Computed values

α-quartz SiO2 (P3221, No. 154), Zr substitutional on Si complexed with a N substitutional on O, charge +2, C1 symmetry, local vibrational mode: the only one, mainly a stretch of O-N / DFT-r2SCAN (remark: its lab check passed, but had no case like this; may lie within the host's longitudinal optical band) / isotope shift of the harmonic wavenumber (¹⁵N in place of ¹⁴N at the defect's N): -24.5 cm-1 / isotope shift of the harmonic wavenumber (¹⁸O in place of ¹⁶O at an O 1.33 Å from the defect's N): -27.0 cm-1
amorphous In-Ga oxide (In:Ga = 1:5), O atom (bonded to 3 Ga; 3.26 Å from the defect) at an O vacancy holding one H (charge +1; as H on metal; the missing O was bonded to 3 Ga; nearest metals Ga at 1.8 Å, Ga at 1.8 Å, Ga at 2.2 Å, Ga at 3.5 Å and Ga at 3.9 Å) / LAK on r2SCAN geometries (remark: such values missed their lab check; a learned potential made the glass) / quadrupole coupling C_Q of ¹⁷O: -4.31 MHz
H-terminated GaN(0001), neutral Si atom on Ga's site, three-quarters of the surface atoms H-terminated, A = 1.05 nm² per cell / HSE06-D3(BJ)//r2SCAN+rVV10 (remark: r2SCAN+rVV10 missed its lab check; the polar slab has an unscreened field; the reference has a trapped carrier, so it depends on that one's depth) / segregation energy from the fifth atomic layer to the top atomic layer (a covered site) (negative if favourable): -0.62 eV / segregation energy from the fifth atomic layer to the top atomic layer (a threefold site) (negative if favourable): -0.22 eV / segregation energy from the fifth atomic layer to the third atomic layer (negative if favourable): -0.56 eV
SiH3Cl on O-precovered Ir(111) (quarter monolayer, fcc hollows, 2×2 periodicity), adsorbed without dissociation, 0.98/nm² / r2SCAN+rVV10 (remark: at best metastable, as a reacted form is lower in r2SCAN+rVV10) / shortest bond from adsorbate Cl to surface Ir: 2.56 Å / largest change in Si-Cl bond length on adsorption: 0.060 Å / largest change in Si-H bond length on adsorption: -0.005 Å